DFT results

compound; symmetry; theory; result
orthorhombic Ra(HF2)2; Fddd; r2SCAN; "field gradient Vzz (F) 10.6 ×10²¹ V/m²; field gradient's asymmetry (F) 0.18"
In4GaSn5; Cmmm; r2SCAN; "field gradient Vzz (Ga) -1.92 ×10²¹ V/m²; field gradient's asymmetry (Ga) 0.52; quadrupole coupling size (Ga) 7.92 MHz; highest NQR line (Ga) 4.13 MHz"